Q: What does hybrid DFT (HSE06) give for interstitial K in ZrO2 (P42/nmc) (remark: this charge state isn't settled)?
A: The r_min(K–O), charge state q = -1 is 2.34 Å.